Relaxed structures from a DFT study of one H2 molecule in amorphous Y2Si2O7

They can include metastable forms, forms that only their symmetry keeps from distorting, and reference structures, such as a clean host or a free molecule. Many lattices were held, and may come from another functional. Learned potentials proposed many of the starting structures, and made any amorphous part.

A cell of the film with one added H2 (2 H, 70 O, 20 Si and 20 Y atoms), relaxed in r2SCAN+rVV10:
112
Lattice="11.1059 0.0941 0.065 0.0935 11.8725 0.4058 0.0668 0.4114 10.7812" pbc="T T T"
O 9.549 2.577 0.595
O 4.819 3.952 0.632
Si 3.197 4.082 0.619
O 8.636 8.984 0.619
O 8.698 6.252 0.753
O 0.07 7.161 0.801
O 2.333 2.755 1.002
O 6.922 1.9 1.142
Si 8.113 2.988 1.085
Si 10.287 5.904 1.129
O 4.361 10.158 1.071
O 0.835 0.497 1.202
Si 5.199 11.502 1.468
Y 6.389 5.384 1.585
O 2.68 5.274 1.657
Si 3.145 6.863 1.74
Si 1.075 10.745 1.661
O 6.767 11.218 1.724
O 10.877 9.917 2.007
O 4.744 7.003 2.092
H 6.807 8.5 2.284
Y 8.717 10.45 2.342
O 4.603 0.359 2.45
H 6.392 9.105 2.425
O 7.972 3.853 2.46
Y 2.456 1.019 2.716
O 10.309 5.586 2.684
O 2.287 7.84 2.721
O 9.096 0.659 2.757
O 2.109 10.637 2.902
Y 6.798 0.975 3.133
Y 0.139 7.48 3.247
O 9.174 8.566 3.421
O 5.285 4.795 3.474
O 7.434 6.455 3.505
O 0.223 2.08 3.632
O 3.319 2.822 3.686
Si 9.959 1.304 3.984
O 1.344 5.697 4.097
Si 4.693 3.538 4.243
Y 9.053 4.533 4.278
Si 8.351 7.53 4.311
Y 2.979 9.343 4.396
O 7.305 10.825 4.422
O 5.706 2.274 4.533
Y 5.362 6.858 4.495
O 5.121 9.214 4.591
O 8.844 2.226 4.795
Y 1.502 3.616 4.797
O 9.465 6.718 5.155
O 3.34 7.167 5.164
O 2.816 11.726 5.25
O 7.324 8.298 5.339
Si 6.499 9.751 5.292
O 10.455 11.903 5.335
Si 1.878 6.499 5.406
O 0.838 7.776 5.508
O 4.192 3.926 5.746
O 10.7 4.142 5.921
O 7.538 4.433 5.855
Y 4.279 1.662 6.243
O 1.984 2.169 6.44
O 1.965 5.289 6.492
O 5.599 6.18 6.596
O 2.532 9.597 6.68
Si 2.362 11.272 6.734
O 6.221 10.195 6.819
Y 7.967 2.466 6.912
Si 10.436 11.436 6.878
O 6.164 0.853 7.111
Si 6.909 5.344 7.05
O 9.9 9.954 7.064
Y 10.023 7.819 7.151
O 0.876 11.466 7.333
O 9.487 0.691 7.37
Si 10.837 4.394 7.504
Y 3.863 5.15 7.624
O 8.031 6.328 7.661
O 3.435 11.897 7.75
Si 2.09 2.441 8.034
O 9.472 3.727 8.131
O 6.379 4.183 8.117
O 10.847 5.929 8.091
O 2.965 7.191 8.091
Si 2.412 8.709 8.096
Si 6.398 11.179 8.122
O 3.687 2.856 8.205
O 0.933 3.59 8.345
O 0.844 8.512 8.618
O 7.876 10.978 8.785
O 7.816 1.678 9.084
O 3.234 9.565 9.145
O 1.707 1.402 9.2
O 5.43 10.749 9.313
Si 8.811 12.218 9.279
Y 8.912 5.417 9.406
O 9.286 7.905 9.394
Y 1.429 6.563 9.781
O 2.893 4.962 9.86
Y 3.323 11.641 9.945
Y 5.949 2.804 9.979
Y 10.79 9.718 10.424
O 9.881 11.743 10.355
Y 4.869 8.922 10.528
O 4.757 1.076 10.619
O 6.716 7.644 10.575
Y 0.508 2.629 10.702
O 7.483 4.428 10.737
Si 8.277 8.055 10.667
O 10.901 5.273 10.794
O 3.053 7.704 10.963
O 1.581 10.648 10.968

A cell of the film with one added H2 (2 H, 70 O, 20 Si and 20 Y atoms), relaxed in r2SCAN+rVV10:
112
Lattice="11.1059 0.0941 0.065 0.0935 11.8725 0.4058 0.0668 0.4114 10.7812" pbc="T T T"
Si 3.183 4.063 0.639
O 9.543 2.549 0.679
O 4.805 3.912 0.66
O 8.594 8.948 0.653
O 8.678 6.213 0.769
O 11.152 7.222 0.872
O 2.296 2.745 1.011
Si 8.095 2.95 1.145
Si 10.269 5.867 1.139
O 4.319 10.123 1.056
O 0.793 0.463 1.215
O 6.918 1.844 1.199
Si 5.175 11.441 1.487
Y 6.377 5.374 1.605
Si 1.072 10.711 1.637
O 2.693 5.259 1.684
Si 3.138 6.853 1.754
O 6.73 11.116 1.778
O 10.89 9.864 2.013
O 4.742 7.032 2.087
Y 8.732 10.453 2.337
O 4.566 0.316 2.46
O 7.939 3.835 2.505
Y 2.398 0.989 2.729
O 10.298 5.548 2.692
O 2.269 7.81 2.744
O 9.076 0.636 2.822
O 2.141 10.598 2.842
Y 6.752 0.912 3.186
Y 0.116 7.457 3.251
O 9.144 8.551 3.411
O 5.231 4.808 3.475
O 7.388 6.462 3.48
O 0.223 2.034 3.679
O 3.307 2.787 3.687
Si 9.951 1.27 4.045
O 1.323 5.67 4.119
Si 4.663 3.537 4.242
Y 9.062 4.495 4.301
Si 8.333 7.5 4.293
Y 2.962 9.328 4.394
O 7.347 10.757 4.438
Y 5.34 6.843 4.516
O 5.715 2.319 4.551
O 5.127 9.189 4.633
Y 1.512 3.595 4.83
O 8.856 2.209 4.859
O 9.452 6.685 5.131
H 4.82 11.789 5.066
O 3.315 7.152 5.186
O 2.628 11.643 5.201
Si 6.53 9.697 5.316
Si 1.849 6.486 5.421
O 7.33 8.236 5.365
O 10.43 11.877 5.415
O 0.804 7.759 5.516
H 5.35 11.743 5.601
O 4.138 3.94 5.74
O 7.542 4.412 5.872
O 10.701 4.112 5.956
Y 4.335 1.718 6.329
O 2.012 2.162 6.475
O 1.933 5.288 6.523
O 5.591 6.149 6.617
O 2.508 9.572 6.692
Si 2.328 11.25 6.733
O 6.32 10.133 6.86
Y 7.998 2.454 6.966
Si 10.432 11.416 6.959
O 6.202 0.814 7.144
Si 6.905 5.318 7.063
Y 9.983 7.793 7.16
O 9.895 9.935 7.161
O 0.873 11.446 7.41
O 9.498 0.673 7.464
Si 10.846 4.385 7.534
Y 3.839 5.16 7.641
O 8.026 6.306 7.672
O 3.455 11.877 7.694
Si 2.1 2.439 8.068
O 6.399 4.149 8.136
O 10.826 5.921 8.111
O 2.956 7.177 8.112
Si 2.394 8.692 8.109
O 9.496 3.699 8.181
Si 6.43 11.135 8.155
O 3.7 2.861 8.252
O 0.949 3.591 8.376
O 0.831 8.485 8.638
O 7.886 10.959 8.868
O 7.811 1.674 9.144
O 1.72 1.389 9.22
O 3.226 9.545 9.151
O 5.425 10.706 9.313
Y 8.883 5.389 9.431
O 9.259 7.88 9.418
Si 8.801 12.21 9.364
Y 1.408 6.543 9.794
O 2.895 4.961 9.882
Y 3.326 11.611 9.924
Y 5.939 2.779 10.028
Y 10.752 9.684 10.426
Y 4.852 8.884 10.54
O 9.841 11.733 10.471
O 4.769 1.028 10.633
O 6.695 7.594 10.585
Y 0.476 2.598 10.717
Si 8.251 8.021 10.694
O 7.475 4.38 10.78
O 10.879 5.239 10.799
O 1.544 10.641 10.925
O 3.022 7.69 10.978

A cell of the film with one added H2 (2 H, 70 O, 20 Si and 20 Y atoms), relaxed in r2SCAN+rVV10:
112
Lattice="11.1059 0.0941 0.065 0.0935 11.8725 0.4058 0.0668 0.4114 10.7812" pbc="T T T"
O 9.527 2.646 0.564
O 4.801 3.981 0.615
Si 3.181 4.13 0.59
O 8.616 9.005 0.633
O 8.702 6.259 0.737
O 11.163 7.289 0.839
O 2.304 2.806 0.961
O 4.315 10.181 1.021
O 6.916 1.911 1.105
Si 8.084 3.027 1.059
Si 10.293 5.925 1.106
O 0.801 0.54 1.162
Si 5.174 11.501 1.441
O 2.671 5.328 1.626
Y 6.367 5.437 1.561
Si 1.056 10.789 1.617
Si 3.129 6.921 1.712
O 6.735 11.182 1.703
O 10.873 9.947 1.987
O 4.724 7.069 2.086
Y 8.718 10.517 2.309
O 4.584 0.371 2.422
O 7.936 3.887 2.438
O 9.079 0.724 2.73
Y 2.431 1.068 2.671
O 10.31 5.612 2.662
O 2.259 7.896 2.686
O 2.103 10.692 2.848
Y 6.764 1.006 3.098
Y 0.113 7.532 3.223
O 5.262 4.841 3.45
O 9.14 8.627 3.395
O 7.385 6.543 3.455
O 0.22 2.109 3.612
O 3.295 2.87 3.624
Si 9.945 1.348 3.965
O 1.337 5.756 4.066
Si 4.663 3.577 4.201
Y 9.039 4.571 4.25
Si 8.316 7.588 4.279
Y 2.99 9.412 4.339
O 7.32 10.871 4.379
O 5.676 2.313 4.492
Y 5.325 6.906 4.451
O 5.132 9.26 4.527
O 8.843 2.277 4.782
Y 1.496 3.671 4.765
O 9.422 6.756 5.116
O 3.307 7.245 5.139
Si 6.497 9.808 5.245
O 2.791 11.765 5.207
O 7.318 8.355 5.34
O 10.417 11.938 5.316
Si 1.851 6.557 5.383
O 0.783 7.808 5.497
O 4.139 3.954 5.7
O 7.533 4.464 5.83
O 10.689 4.196 5.887
Y 4.259 1.706 6.214
O 1.959 2.21 6.405
O 1.945 5.336 6.458
O 5.569 6.179 6.531
O 2.5 9.637 6.632
Si 2.338 11.312 6.693
O 6.194 10.296 6.753
Y 7.959 2.505 6.894
Si 10.412 11.476 6.861
Si 6.879 5.364 7.016
O 6.146 0.925 7.095
Y 9.98 7.861 7.123
O 9.871 9.996 7.058
O 0.856 11.506 7.3
O 9.475 0.728 7.368
Si 10.822 4.445 7.47
Y 3.834 5.183 7.59
O 7.975 6.36 7.657
O 3.413 11.937 7.708
Si 2.064 2.481 7.998
O 2.919 7.232 8.043
O 9.462 3.769 8.101
O 6.343 4.203 8.079
O 10.817 5.978 8.062
H 5.402 8.309 8.089
Si 2.37 8.753 8.052
Si 6.371 11.244 8.084
O 3.662 2.894 8.175
O 0.922 3.644 8.31
H 5.984 7.964 8.413
O 0.807 8.556 8.588
O 7.843 11.025 8.755
O 7.802 1.724 9.069
O 3.202 9.604 9.099
O 1.677 1.443 9.163
O 5.396 10.808 9.265
Si 8.783 12.256 9.267
Y 8.896 5.446 9.391
O 9.234 7.941 9.385
O 2.893 5.015 9.828
Y 1.421 6.61 9.751
Y 3.297 11.679 9.907
Y 5.92 2.832 9.952
Y 10.756 9.745 10.4
O 9.831 11.768 10.361
Y 4.859 8.96 10.469
O 4.743 1.097 10.601
O 6.7 7.664 10.643
Y 0.483 2.676 10.664
O 7.448 4.463 10.711
Si 8.262 8.073 10.69
O 10.912 5.305 10.764
O 3.047 7.75 10.93
O 1.544 10.691 10.919

A cell of the film with one added H2 (2 H, 70 O, 20 Si and 20 Y atoms), relaxed in r2SCAN+rVV10:
112
Lattice="11.3825 -0.0127 -0.055 -0.011 11.2241 0.1663 -0.0553 0.1671 11.233" pbc="T T T"
O 5.767 5.31 0.114
Si 7.383 5.552 0.235
O 2.963 2.626 0.267
O 7.966 4.013 0.273
O 1.491 6.504 0.293
Si 1.175 8.119 0.308
O 8.622 9.321 0.433
Y 9.983 3.027 0.573
O 10.947 8.314 0.572
Si 0.31 5.455 0.856
O 0.103 0.91 1.137
O 0.724 3.951 1.198
O 2.09 9.04 1.186
O 3.097 0.249 1.292
Y 4.389 9.572 1.482
O 5.273 2.634 1.673
O 7.764 6.079 1.745
O 4.23 7.196 1.718
O 6.003 11.13 1.776
Y 8.264 11.044 2.021
O 11.058 6.214 2.084
Y 9.268 7.573 2.279
Si 5.723 1.268 2.439
Y 2.328 3.024 2.459
Y 7.075 4.017 2.552
O 9.507 3.244 2.733
Y 1.347 10.554 2.705
O 2.756 5.225 2.812
O 10.278 9.672 2.78
O 7.23 1.706 2.932
Si 4.08 6.182 2.951
O 7.714 9.148 3.182
O 5.33 5.24 3.353
O 3.394 9.63 3.444
O 4.962 0.904 3.835
O 1.35 8.074 3.812
O 9.187 0.402 3.881
O 2.268 0.935 3.921
O 0.679 3.46 3.854
Si 10.467 3.525 4.035
Y 0.942 5.894 4.01
Si 10.118 10.341 4.261
O 10.284 5.119 4.431
O 3.795 7.088 4.379
Si 2.807 8.46 4.366
O 3.664 3.016 4.491
O 8.501 7.121 4.509
Si 3.639 1.403 4.662
O 7.282 3.927 4.72
Si 7.935 8.614 4.693
O 0.238 10.601 4.78
Y 7.879 1.803 5.104
O 9.911 2.753 5.378
Y 5.105 4.369 5.441
O 9.264 9.446 5.388
O 6.611 8.89 5.605
Y 8.685 5.27 5.836
O 2.878 8.976 5.902
O 1.249 6.104 6.107
O 3.61 0.847 6.194
O 6.882 0.265 6.333
O 6.211 6.103 6.367
Y 1.64 10.91 6.364
O 6.017 2.716 6.795
Y 4.362 7.647 6.855
Si 6.677 9.946 6.887
O 3.836 5.255 7.066
O -0.011 0.692 7.196
O 8.428 3.462 7.434
Si 0.713 5.494 7.45
O 10.56 4.941 7.484
O 0.667 9.234 7.581
Y 10.496 2.537 7.745
O 5.264 9.764 7.668
O 8.231 6.416 7.755
O 7.894 9.413 7.803
Y 9.972 10.27 7.815
Si 6.65 6.144 7.933
Y 4.992 0.891 8.046
Si 6.951 3.286 7.984
O 1.597 4.245 8.045
Si 3.246 4.351 8.284
O 8.972 0.963 8.506
O 3.939 2.903 8.467
O 2.98 7.788 8.512
Si 1.424 8.188 8.548
H 3.134 10.362 8.46
O 6.402 4.677 8.639
O 0.58 6.753 8.555
O 5.73 7.204 8.719
H 2.695 10.855 8.835
Y 9.783 6.438 9.213
O 6.792 2.3 9.291
O 9.738 8.665 9.438
Si 7.873 1.039 9.719
O 3.551 5.039 9.729
Y 6.933 8.901 9.822
O 6.819 11.065 9.764
O 10.939 2.261 9.978
O 1.236 8.802 10.031
O 4.336 1.02 10.23
O 1.685 0.697 10.26
O 7.914 6.792 10.422
O 10.664 10.811 10.388
Y 4.871 3.406 10.623
Y 4.129 6.941 10.64
Si 0.156 0.945 10.75
Si 9.959 9.424 10.845
O 10.456 5.346 10.934
O 5.104 8.838 10.899
Si 2.999 1.215 11.111
O 8.481 1.333 11.204

A cell of the film with one added H2 (2 H, 70 O, 20 Si and 20 Y atoms), relaxed in r2SCAN+rVV10:
112
Lattice="11.3825 -0.0127 -0.055 -0.011 11.2241 0.1663 -0.0553 0.1671 11.233" pbc="T T T"
O 5.776 5.299 0.144
O 2.973 2.591 0.248
Si 7.393 5.543 0.238
O 7.969 4.003 0.26
O 1.496 6.492 0.272
Si 1.178 8.106 0.316
O 8.624 9.316 0.437
Y 9.987 3.02 0.553
O 10.947 8.303 0.57
Si 0.319 5.443 0.844
O 0.116 0.905 1.113
O 3.093 0.21 1.247
O 0.739 3.938 1.171
O 2.089 9.001 1.22
Y 4.394 9.561 1.498
O 5.264 2.625 1.678
O 7.788 6.067 1.746
O 4.235 7.193 1.731
O 6.007 11.129 1.767
Y 8.266 11.04 2.014
O 11.081 6.206 2.075
Y 9.282 7.563 2.29
Si 5.724 1.26 2.44
Y 2.339 3.016 2.436
Y 7.068 4.016 2.55
O 9.49 3.256 2.709
Y 1.347 10.552 2.688
O 2.76 5.218 2.813
O 10.279 9.672 2.775
O 7.228 1.704 2.934
Si 4.08 6.181 2.964
O 7.718 9.147 3.181
O 5.331 5.244 3.368
O 3.382 9.632 3.456
O 4.964 0.875 3.83
O 0.663 3.458 3.815
O 1.335 8.071 3.829
O 9.192 0.408 3.871
O 2.274 0.947 3.894
Si 10.451 3.54 4.005
Y 0.95 5.894 4.011
Si 10.119 10.346 4.254
O 10.28 5.133 4.409
O 3.781 7.089 4.387
Si 2.793 8.463 4.378
O 3.687 3.002 4.484
O 8.502 7.126 4.517
Si 3.646 1.389 4.654
O 7.28 3.926 4.719
Si 7.934 8.619 4.694
O 0.245 10.609 4.758
Y 7.881 1.803 5.101
O 9.904 2.773 5.355
O 9.265 9.456 5.387
Y 5.102 4.372 5.452
O 6.605 8.899 5.597
H 1.224 2.715 5.774
Y 8.69 5.268 5.833
O 2.86 8.98 5.912
O 1.263 6.068 6.11
O 3.608 0.826 6.188
O 6.883 0.265 6.334
H 1.559 2.668 6.448
O 6.208 6.112 6.365
Y 1.612 10.929 6.356
O 6.022 2.717 6.798
Y 4.352 7.66 6.868
Si 6.663 9.947 6.885
O 11.304 0.65 7.109
O 3.841 5.265 7.081
O 8.432 3.461 7.428
O 10.572 4.941 7.491
Si 0.718 5.516 7.475
O 0.7 9.289 7.613
Y 10.495 2.529 7.722
O 8.233 6.417 7.748
O 5.244 9.781 7.659
O 7.874 9.402 7.802
Y 9.949 10.261 7.819
Si 6.651 6.152 7.929
Y 5.005 0.896 8.03
Si 6.957 3.29 7.985
O 1.61 4.324 8.151
Si 3.263 4.375 8.313
O 8.962 0.965 8.501
O 3.929 2.909 8.459
O 0.549 6.809 8.534
O 2.979 7.781 8.532
O 6.41 4.682 8.636
Si 1.435 8.22 8.567
O 5.733 7.211 8.721
Y 9.777 6.432 9.213
O 6.791 2.301 9.29
O 9.728 8.656 9.441
Si 7.873 1.039 9.718
O 3.607 5.035 9.759
Y 6.939 8.899 9.832
O 6.821 11.063 9.766
O 10.938 2.252 9.954
O 1.251 8.822 10.053
O 1.68 0.681 10.212
O 4.33 0.989 10.184
O 7.91 6.786 10.421
O 10.654 10.804 10.38
Y 4.886 3.389 10.631
Si 0.16 0.936 10.723
Y 4.142 6.941 10.662
Si 9.959 9.416 10.846
O 10.455 5.34 10.932
O 5.122 8.832 10.921
Si 2.995 1.183 11.068
O 8.482 1.331 11.202

A cell of the film with one added H2 (2 H, 70 O, 20 Si and 20 Y atoms), relaxed in r2SCAN+rVV10:
112
Lattice="11.3825 -0.0127 -0.055 -0.011 11.2241 0.1663 -0.0553 0.1671 11.233" pbc="T T T"
O 5.781 5.304 0.113
O 2.966 2.6 0.243
Si 7.399 5.543 0.226
O 7.971 4.001 0.267
O 1.497 6.492 0.298
Si 1.18 8.105 0.325
O 8.624 9.317 0.416
Y 9.99 3.02 0.565
O 10.947 8.304 0.567
Si 0.313 5.444 0.851
O 0.117 0.901 1.121
O 0.731 3.94 1.187
O 2.084 9.022 1.216
O 3.086 0.234 1.274
Y 4.391 9.567 1.486
O 5.241 2.644 1.691
O 7.775 6.07 1.737
O 4.231 7.191 1.716
O 5.981 11.15 1.77
Y 8.24 11.047 1.992
O 11.061 6.204 2.079
Y 9.268 7.57 2.269
Y 2.337 3.014 2.442
Si 5.703 1.278 2.451
Y 7.076 4.022 2.55
O 9.502 3.257 2.726
Y 1.344 10.552 2.699
O 2.764 5.211 2.801
O 10.253 9.669 2.76
O 7.212 1.716 2.932
Si 4.082 6.176 2.948
O 7.663 9.152 3.138
O 5.334 5.24 3.356
O 3.389 9.624 3.448
O 9.198 0.44 3.822
O 4.948 0.902 3.847
O 0.678 3.458 3.836
O 1.342 8.062 3.822
O 2.261 0.92 3.942
Si 10.467 3.531 4.025
Y 0.954 5.88 4.005
Si 10.092 10.359 4.229
O 10.289 5.127 4.428
O 3.789 7.08 4.375
Si 2.802 8.451 4.366
O 3.653 3.013 4.511
O 8.466 7.141 4.488
Si 3.63 1.401 4.683
O 7.29 3.937 4.718
Si 7.885 8.632 4.652
O 0.212 10.578 4.771
Y 7.889 1.811 5.092
O 9.188 9.502 5.339
O 9.916 2.759 5.369
Y 5.107 4.372 5.442
O 6.573 8.9 5.587
Y 8.689 5.288 5.83
O 2.873 8.967 5.901
O 1.27 6.072 6.107
O 3.598 0.837 6.217
O 6.894 0.266 6.322
Y 1.625 10.91 6.339
O 6.22 6.108 6.366
H 10.72 7.492 6.461
H 9.983 7.63 6.462
O 6.028 2.714 6.784
Y 4.378 7.666 6.857
Si 6.679 9.949 6.876
O 3.855 5.261 7.079
O -0.028 0.693 7.163
O 8.434 3.469 7.428
O 10.593 4.926 7.506
Si 0.747 5.479 7.465
O 0.728 9.277 7.624
Y 10.499 2.539 7.735
O 5.27 9.778 7.67
O 8.232 6.393 7.766
O 7.9 9.4 7.78
Y 9.978 10.274 7.814
Si 6.651 6.135 7.936
Y 5.015 0.888 8.047
Si 6.957 3.285 7.976
O 1.628 4.232 8.059
Si 3.274 4.35 8.294
O 8.979 0.96 8.495
O 3.974 2.906 8.475
O 3.021 7.803 8.534
O 6.397 4.669 8.637
O 0.626 6.759 8.552
Si 1.467 8.202 8.572
O 5.74 7.203 8.722
Y 9.808 6.438 9.195
O 6.799 2.293 9.28
O 9.749 8.661 9.426
Si 7.883 1.037 9.708
O 3.567 5.034 9.743
Y 6.947 8.893 9.815
O 6.833 11.059 9.755
O 10.942 2.254 9.967
O 1.262 8.798 10.056
O 1.685 0.676 10.226
O 4.332 0.979 10.204
O 7.935 6.784 10.416
O 10.663 10.806 10.376
Y 4.878 3.398 10.631
Y 4.148 6.942 10.64
Si 0.165 0.936 10.732
Si 9.965 9.417 10.836
O 10.464 5.34 10.923
O 5.137 8.831 10.918
Si 2.994 1.188 11.081
O 8.485 1.331 11.194

A cell of the film with one added H2 (2 H, 70 O, 20 Si and 20 Y atoms), relaxed in r2SCAN+rVV10:
112
Lattice="11.3825 -0.0127 -0.055 -0.011 11.2241 0.1663 -0.0553 0.1671 11.233" pbc="T T T"
O 5.784 5.353 0.074
O 2.967 2.655 0.192
O 7.978 4.071 0.247
Si 7.398 5.611 0.2
O 1.482 6.535 0.239
Si 1.171 8.147 0.273
O 8.631 9.373 0.413
Y 9.991 3.071 0.518
O 10.941 8.342 0.534
Si 0.312 5.481 0.803
O 0.124 0.978 1.083
O 0.719 3.975 1.144
O 2.067 9.086 1.148
O 3.095 0.297 1.227
Y 4.357 9.614 1.417
O 5.276 2.647 1.622
O 4.073 7.146 1.597
O 7.779 6.153 1.708
O 6.02 11.142 1.758
O 11.061 6.237 2.033
Y 8.302 11.122 1.987
Y 9.313 7.63 2.258
Si 5.73 1.29 2.403
Y 2.304 3.007 2.403
Y 7.07 4.056 2.492
H 5.713 8.036 2.52
O 9.497 3.263 2.68
O 10.359 9.764 2.736
Y 1.347 10.602 2.654
O 2.716 5.187 2.779
H 6.103 8.612 2.812
O 7.236 1.746 2.889
Si 4.015 6.17 2.867
O 7.893 9.26 3.218
O 5.306 5.279 3.263
O 3.367 9.652 3.388
O 4.985 0.939 3.813
O 0.663 3.457 3.807
O 1.316 8.09 3.764
O 9.215 0.467 3.859
O 2.299 0.982 3.863
Si 10.455 3.545 3.981
Y 0.936 5.904 3.966
Si 10.162 10.418 4.225
O 3.755 7.096 4.289
Si 2.779 8.475 4.303
O 10.28 5.143 4.366
O 3.68 3.055 4.462
O 8.574 7.187 4.512
Si 3.657 1.445 4.63
O 7.278 3.987 4.662
Si 8.044 8.686 4.72
O 0.285 10.683 4.731
Y 7.867 1.856 5.062
O 9.889 2.807 5.341
Y 5.107 4.439 5.378
O 9.361 9.526 5.407
O 6.677 8.963 5.561
Y 8.705 5.3 5.794
O 2.868 8.993 5.839
O 1.26 6.138 6.057
O 3.614 0.879 6.163
O 6.886 0.327 6.316
O 6.213 6.172 6.314
Y 1.651 10.95 6.325
O 6.029 2.781 6.741
Y 4.36 7.703 6.813
Si 6.686 10.002 6.855
O 3.844 5.305 7.022
O -0.009 0.743 7.139
O 8.436 3.52 7.402
O 10.572 4.99 7.437
Si 0.726 5.54 7.405
O 0.703 9.309 7.563
O 5.255 9.819 7.602
Y 10.504 2.585 7.697
O 8.243 6.471 7.701
O 7.9 9.471 7.775
Y 9.984 10.327 7.783
Si 6.954 3.348 7.938
Si 6.661 6.207 7.878
Y 5.021 0.945 7.993
O 1.608 4.29 8
Si 3.258 4.391 8.234
O 3.954 2.945 8.415
O 8.978 1.017 8.463
O 0.593 6.809 8.499
O 2.996 7.843 8.482
Si 1.442 8.242 8.518
O 6.408 4.741 8.587
O 5.746 7.268 8.668
O 6.793 2.353 9.241
Y 9.792 6.487 9.165
O 9.737 8.715 9.404
Si 7.879 1.093 9.673
O 3.56 5.071 9.683
O 6.827 11.116 9.723
Y 6.954 8.948 9.8
O 10.946 2.304 9.922
O 1.236 8.841 10.001
O 1.685 0.723 10.184
O 4.332 1.027 10.153
O 7.927 6.838 10.375
O 10.662 10.857 10.36
Y 4.873 3.446 10.583
Y 4.136 6.977 10.57
Si 0.168 0.991 10.695
Si 9.962 9.468 10.814
O 10.462 5.378 10.875
O 5.138 8.857 10.886
Si 2.996 1.243 11.031
O 8.484 1.391 11.157

A cell of the film with one added H2 (2 H, 70 O, 20 Si and 20 Y atoms), relaxed in r2SCAN+rVV10:
112
Lattice="11.3825 -0.0127 -0.055 -0.011 11.2241 0.1663 -0.0553 0.1671 11.233" pbc="T T T"
H 6.088 1.35 0.12
O 5.768 5.241 0.123
O 2.941 2.552 0.196
Si 7.392 5.48 0.226
H 6.606 1.877 0.254
O 7.958 3.935 0.291
O 1.49 6.451 0.288
Si 1.164 8.06 0.314
O 8.614 9.268 0.427
Y 10.014 2.958 0.578
O 10.931 8.251 0.56
Si 0.323 5.39 0.858
O 0.112 0.861 1.091
O 3.052 0.193 1.244
O 0.763 3.894 1.194
O 2.059 8.978 1.212
Y 4.35 9.527 1.477
O 7.777 6.035 1.726
O 4.226 7.164 1.704
O 4.977 2.612 1.95
O 5.885 11.102 1.939
Y 8.176 11.001 1.995
O 11.068 6.156 2.083
Y 9.283 7.534 2.265
Y 2.417 2.976 2.445
Si 5.627 1.261 2.594
Y 7.048 4.009 2.564
O 9.523 3.187 2.727
O 10.272 9.644 2.75
Y 1.334 10.537 2.69
O 2.777 5.183 2.799
O 7.181 1.728 2.878
Si 4.081 6.161 2.946
O 7.709 9.094 3.159
O 5.344 5.246 3.362
O 3.372 9.593 3.44
O 9.11 0.356 3.82
O 0.708 3.394 3.831
O 1.326 8.031 3.833
O 2.33 0.882 3.943
Si 10.497 3.452 4.022
Y 0.957 5.83 4.004
O 5.033 0.913 4.077
Si 10.089 10.33 4.217
O 10.311 5.044 4.439
O 3.784 7.06 4.37
Si 2.788 8.424 4.365
O 8.52 7.093 4.5
O 3.606 3.011 4.614
O 7.295 3.917 4.709
Si 7.939 8.582 4.676
O 0.202 10.64 4.737
Si 3.626 1.403 4.779
Y 7.867 1.783 5.082
O 9.936 2.656 5.349
Y 5.106 4.369 5.439
O 9.263 9.43 5.362
O 6.62 8.875 5.589
Y 8.705 5.251 5.821
O 2.875 8.943 5.899
O 1.264 6.068 6.098
O 3.538 0.826 6.305
Y 1.614 10.859 6.335
O 6.915 0.244 6.356
O 6.226 6.097 6.362
O 6.012 2.699 6.754
Y 4.376 7.642 6.859
Si 6.692 9.921 6.88
O 3.854 5.255 7.074
O -0.011 0.637 7.176
O 8.44 3.422 7.369
Si 0.731 5.459 7.441
O 10.579 4.904 7.479
O 0.692 9.206 7.595
Y 10.512 2.489 7.704
O 8.255 6.388 7.745
O 5.272 9.751 7.655
O 7.9 9.367 7.794
Y 9.982 10.219 7.805
Si 6.967 3.254 7.934
Si 6.673 6.118 7.926
Y 5.025 0.857 8.041
O 1.62 4.208 8.026
Si 3.261 4.34 8.277
O 9.004 0.908 8.454
O 3.983 2.906 8.485
O 0.605 6.718 8.549
O 3.006 7.777 8.528
O 6.434 4.64 8.616
Si 1.447 8.158 8.56
O 5.747 7.17 8.722
O 6.839 2.233 9.204
Y 9.804 6.377 9.213
O 9.723 8.604 9.433
Si 7.927 0.992 9.675
O 3.536 5.031 9.729
Y 6.965 8.85 9.82
O 6.861 11.02 9.793
O 10.944 2.216 9.939
O 1.24 8.758 10.044
O 1.664 0.619 10.188
O 4.304 0.915 10.176
O 7.917 6.709 10.4
O 10.651 10.751 10.356
Y 4.811 3.383 10.61
Y 4.155 6.921 10.63
Si 0.147 0.889 10.703
Si 9.95 9.372 10.835
O 10.461 5.279 10.941
O 5.148 8.804 10.917
Si 2.962 1.137 11.049
O 8.564 1.264 11.157
